Simulation summary

With r2SCAN, we obtain for O-deficient site (V_O) with added H close to the a-Al2O3/a-InGaZnO4 interface (d_int = 2.0 Å (in a-Al2O3, from interface #1)) (remark: one site in one model; a lower structure may be missing; the passivant doesn't stay bonded at the defect; includes a wider rearrangement of the stack; its depth differs with its charge; not checked against measurements) a H binding energy relative to interstitial H 5.2 Å into a-Al2O3, positive if bound, EF at the VBM of a-InGaZnO4 of 1.56 eV and a H dissociation energy to interstitial H 5.2 Å into a-Al2O3, EF at the CBM of a-InGaZnO4 of 1.56 eV.